DFT results

| Crystal | Space group | Functional | Result |
|---|---|---|---|
| Ag2BiInS4 | Pmn21 | r2SCAN+rVV10 | occupied In 5s band centre relative to the VBM -6.85 eV; 5p orbital population per In atom (occupied states) 1.6; 3p orbital population per S atom (occupied states) 4.8; occupied S 3p band centre relative to the VBM -2.75 eV |
| CuAt | I4/m, tetragonal | r2SCAN shifted to the HSE06 gap+SOC | refractive index in the long-wavelength limit 2.84; high-frequency dielectric constant 8.08; refractive index at 589 nm 2.62; Δn(λ → ∞) 0.121; birefringence at 589 nm 0.003; direct absorption edge (α = 1 μm⁻¹) 1.02 eV |